compound	space group	system	method	surface energy [J/m^2]
NaAc3GeTe3	No. 221	(3 1 0) surface plane	r2SCAN+rVV10	0.70
Mg6Zr2Zn	No. 139	(0 0 1) surface plane	r2SCAN+rVV10	0.82
Ag2Hg	No. 71	(0 1 0) surface plane	DFT-r2SCAN	0.82
half-Heusler TaCoSn	-	(1 0 0) surface plane, treated as non-magnetic	r2SCAN+rVV10	2.78
SrBi2O6	No. 162	(10-12) surface plane	DFT-r2SCAN	1.03
Sr2Mn2OSe2F2	No. 139	(1 0 7) surface plane	DFT-r2SCAN	0.74
ScSi	No. 141	(1 1 2) surface plane	DFT-r2SCAN	1.22
Cs2Sn2O3	No. 166	(01-15) surface plane	DFT-r2SCAN	0.36